[DFT (PBEsol)] Pt2PdAl in P4/mbm, Ir_Pt center, 1 in 16: substitution energy E_sub = 0.57 eV